Computed values

CHNC(CH3)NC(a) → CH3C(N)NC(a) + CH(a) on the iridium (111) surface
functional: harmonic transition-state theory on optB88-vdW//rev-vdW-DF2
remark: the same calculation in rev-vdW-DF2 missed its lab check on barriers
log10 of the forward rate constant in s⁻¹ (200 °C): -1.8
log10 of the forward rate constant in s⁻¹ (300 °C): 0.9
log10 of the forward rate constant in s⁻¹ (400 °C): 2.8
log10 of the backward rate constant in s⁻¹ (300 °C, per site at unit coverages): 1.1

the reaction CH3CO* → CH3* + CO* on Ru(0001) precovered with 13.8 O per nm², 1.02 nm² cell
functional: harmonic transition-state theory on r2SCAN+rVV10//rev-vdW-DF2
remark: the same calculation in rev-vdW-DF2 missed its lab check on clean surfaces' barriers; the layer rearranges into a higher form than its reference, and a lower one may exist
log10 of the forward rate constant in s⁻¹ (200 °C): 0.3
log10 of the forward rate constant in s⁻¹ (300 °C): 2.4
log10 of the forward rate constant in s⁻¹ (400 °C): 3.9
log10 of the backward rate constant in s⁻¹ (300 °C, per site at unit coverages): 5.7

surface reaction cyclo[C(CHCH2)CHCHCHCH](ads) → cyclo[C(CHCH)CHCHCHCH](ads) + H(ads) on Rh(211)
functional: harmonic transition-state theory on RPBE//rev-vdW-DF2
log10 of the forward rate constant in s⁻¹ (200 °C): 4.0
log10 of the forward rate constant in s⁻¹ (300 °C): 5.5
log10 of the forward rate constant in s⁻¹ (400 °C): 6.6
log10 of the backward rate constant in s⁻¹ (300 °C, per site at unit coverages): 9.3

the reaction MoOCl4* + SiCl3* → MoOCl3* + SiCl4* on Si-terminated tetragonal MoSi2(112)
functional: harmonic transition-state theory on rev-vdW-DF2
remark: this method missed its lab check on barriers; the surface itself rearranges; a lower path, on which other bonds change too, may exist; a much lower path may exist; further bonds break past the saddle
log10 of the forward rate constant in s⁻¹ (200 °C, per site at unit coverages): -6.9
log10 of the forward rate constant in s⁻¹ (300 °C, per site at unit coverages): -3.4
log10 of the forward rate constant in s⁻¹ (400 °C, per site at unit coverages): -0.9